Computed values

1. W replacing Co at the Σ11 (113)[1-10] STGB in fluorite-structure CoSi₂, on the most open Co site of the GB, 1 solute/0.94 nm²: r²SCAN (remark: not checked against measurements) segregation energy from substitutional solution in the CoSi₂ bulk (negative when the solute is bound) -1.88 eV